rMS-RPBEl predicts that Pt substituting for Fe (Pt_Fe) in FeIr7 (I4/mmm) (1 in 4) (remark: doubtful: it includes the strain energy of another functional's geometry) has an energy of substitution of 0.81 eV. SevenNet-l3i5 (machine-learned potential) gives an Au2ORb4(010) slab (C2/m) (6.5 Å film) an E_surf of 0.11 J/m2. rSCAN gives Cl substituting for S (Cl_S) in HfSSe (P-1) (1 in 12) (remark: doubtful: it includes the strain energy of another functional's geometry) an energy of substitution of -0.05 eV. r²SCAN predicts that a neutral Ga antisite on the Sb site (Ga_Sb) in GaHRbSb (P3m1) (36-atom cell) has a computed widest band gap in the vicinity of the Fermi level of 0.614 eV and a computed HOMO-LUMO energy gap ΔEHL of 0.614 eV. optB88-vdW gives a neutral Hf vacancy defect (Vac_Hf) in AgHfZr4 (P4/mmm) (24-atom cell) a DOS within ~0.4 eV of EF of 1.134 states/eV per atom. GGA-PBEsol predicts that a neutral La-on-Fe antisite in LaFeCoB2 (I-4m2) (25-atom cell, from the pure elements) has a defect formation energy of 5.41 eV. r2SCAN+SOC gives Au substituting for Al (Au_Al) in fluorite-type Al2Pt (1 in 16) (remark: doubtful) an energy of substitution of 1.58 eV. GGA-PBEsol gives Al2IrRu3Ta2 (P4mm) (remark: without LO-TO splitting) an ω_max(Γ) of 358 1/cm. r²SCAN predicts that the (11-20) surface of Hf3ZrBi2P2 (P3m1) (5.7 Å film) has a DOS within ~0.2 eV of EF of 0.202 states/eV per atom. PET-OMat-S (machine-learned potential) predicts that Fe substituting for Co (Fe_Co) in CoHfInIr (F-43m) (1 in 8) has an energy of substitution of 0.36 eV. HSE predicts that Y substituting for Ti (Y_Ti) (13-fold site) in As2Fe3Ti2 (R3m) (7.14% Y) has a computed widest band gap in the vicinity of the Fermi level of 1.565 eV and a computed HOMO-LUMO energy gap ΔEHL of 0.000 eV. rev-vdW-DF2 predicts that an AgY4Zn(101) slab (P4/mmm) (10.2 Å film) (remark: doubtful: it includes the strain energy of another functional's geometry) has an E_surf of 1.34 J/m2. PET-MAD-S 1.6 (machine-learned potential) predicts that a HfMgPt2Sb2(110) slab (I-42d) (4.5 Å film) has an E_surf of 1.22 J/m2. GGA-PBEsol gives CaMnSb2 (P4/nmm) (remark: not the ground state) a DOS within ~0.2 eV of EF of 0.647 states/eV per atom, a spin polarization near EF of -6.50 % and a largest local magnetic moment (spin contribution) of 3.138 μB. r²SCAN gives a neutral Ca vacancy defect (Vac_Ca) in CaLaMg2 (Fm-3m) (32-atom cell, from the pure elements) a defect formation energy of 1.98 eV. mBJ gives a neutral La vacancy defect (Vac_La) in LaPd3S4 (Pm-3n) (32-atom cell) a computed HOMO-LUMO energy gap ΔEHL of 0.000 eV. GGA-PBEsol gives a Se(001) slab (Cmcm) (11.3 Å film) a ⟨dNN⟩ of 2.403 Å, a slab thickness between the outermost nuclei of 9.303 Å and a shortest nearest-neighbor distance of 2.403 Å. GGA-PBEsol gives WNi3 (I4/mmm) an elastic stiffness c13 of 215.8 GPa, an elastic stiffness c33 of 389.9 GPa, an elastic stiffness c44 of 159.9 GPa, a νH of 0.321, a polycrystalline longitudinal elastic wave velocity vl of 5.734 km s⁻¹ and a transverse sound velocity vt of the polycrystalline aggregate of 2.944 km s⁻¹. DFT-LDA gives an ordered Hg0.2Zn0.8S0.2Te0.8(11-20) slab (R3m) (6.4 Å film) (remark: doubtful: it includes the strain energy of another functional's geometry) an E_surf of 0.39 J/m2. HSE gives a neutral Si vacancy defect (Vac_Si) (next to 8 Mo and 2 Si) in Mo4Si3Ta (C2/c) (32-atom cell, from the pure elements) (remark: doubtful: it includes the strain energy of another functional's geometry) a defect formation energy of 2.68 eV. r²SCAN gives a Mg2MnNi3(10-10) slab (P63/mmc) (12.7 Å film) a computed E_gap of 0.00 eV. DFT-LDA gives P substituting for In (P_In) in wolframite-type InNbO4 (1 in 4) (remark: doubtful: it includes the strain energy of another functional's geometry) an energy of substitution of 1.63 eV. GGA-PBEsol predicts that Ga5Mn2Ti (I4/mmm) (remark: without LO-TO splitting) has an ω_max(Γ) of 276 1/cm. HISS gives a Cl4MgTl2(110) slab (C2/m) (10.8 Å film) an ionization potential of 7.14 eV.